First-principles data

| formula | space group | system | method | remark | result |
|---|---|---|---|---|---|
| Ge3NZr5 | #193 | (0001) slab, terminated by a half layer of Zr2N, with Zr3Ge3 beneath | r2SCAN | - | tensile surface stress τ averaged over in-plane directions 1.1 N/m |
| Dy2O6S | #15 | (001) slab, Dy-terminated, with O beneath, from the bulk band edges | HSE06 | 4f levels left out | electron affinity -0.64 eV |